When a neutral Sr vacancy in NaSr3TaO6 [R-3c] (44-atom cell) is calculated with PBEsol, the net spin moment of the cell is 2 μB and the largest spin moment on one atom is 0.203 μB.
We ran PET-MAD-S 1.6 (machine-learned potential) on Tl3OAt [P63/mmc] and found that its bulk modulus is 17 GPa.
When Ca3Sn [P63/m] is calculated with PBEsol, the density of states within about 0.4 eV of the Fermi level is 0.441 states/eV per atom.
When a 2D sheet of HfTiSnS6 [Cm] (2 ML) is calculated with rVV10, the hole mass (harmonic mean over directions) is 0.446 m_e.